Sn2AsBr (Pmn21), +2% biaxial strain in the (010) plane, other dimensions held | LDA (remark: doubtful) | electron effective mass m* 0.23 mₑ
BeLu2P2S (No. 187) | r2SCAN | electron effective mass m* 0.57 mₑ